DFT results

We ran r²SCAN on HSE06 geometries on a calcium atom occupying a hafnium lattice site paired with a sulfur atom occupying an oxygen lattice site (Ca_{Hf}–S_{O}) in monoclinic hafnium dioxide [#14] (charge -1, spin 1/2, on the O site with 3 Hf at a mean 2.08 Å, about C1 symmetry, nucleus: Hf with 6 O at 2.03 to 2.20 Å and 1 S at 2.47 Å, 2.47 Å from the atom with the most spin) (remark: this charge is never the stable one; the isotropic part lacks core polarization) and found that its ¹⁷⁷Hf Fermi contact hyperfine interaction is -16.7 MHz and its ¹⁷⁷Hf anisotropic hyperfine parameter b (A∥ = a + 2b) is -0.86 MHz.